Computed values

According to TASK, interstitial H near the interface of amorphous Al2O3 on SnO(001) (0.4 Å into the amorphous Al2O3 from interface 1, bonded to 1 O at charge +1, bonded to 1 Sn at charge -1) (remark: one site in one model; shallow levels aren't counted; its depth differs with its charge) has a thermodynamically stable charge state for EF at the SnO valence band maximum of 1 e and a stable charge q at the SnO conduction-band edge Fermi level position of -1 e.